First-principles data

Hf1 S1 Se1 [#160]
functional: r2SCAN+rVV10
GH: 21.87 GPa
VRH Young's modulus: 55.63 GPa
c11: 149.9 GPa
c12: 52.83 GPa
c13: 7.22 GPa

As2 Nb1 Ta1 [#44]
functional: DFT (LDA)
GH: 100.7 GPa
VRH Young's modulus: 257.4 GPa
Poisson's ratio (Hill): 0.278
polycrystalline longitudinal elastic wave velocity vl: 5.584 km s⁻¹
polycrystalline transverse sound velocity: 3.098 km s⁻¹
elastic Debye temperature θD: 401.5 K

Ca2 O6 Ti1 Zr1 [#123]
functional: rigid-ion Morse (force field)
GH: 101.4 GPa
VRH Young's modulus: 256.2 GPa
c11: 372.3 GPa
c12: 80.07 GPa
c13: 87.52 GPa
c33: 370.4 GPa

cadmium(II) sulfide (CdS) [#216], in the unit cell of CdSe
functional: PET-OMAD-S (machine-learned potential)
GH: 18.62 GPa
VRH Young's modulus: 46.91 GPa
c11: 48.51 GPa
c12: 24.58 GPa
c44: 25.04 GPa
Poisson's ratio (Hill): 0.260
experiment: unstrained CdS (P63mc): shear modulus = 15 GPa; unstrained CdS (hexagonal, P63mc): Young's modulus = 42 GPa (293 K, polycrystal average from single-crystal data), Poisson's ratio = 0.38 (polycrystal, 293 K)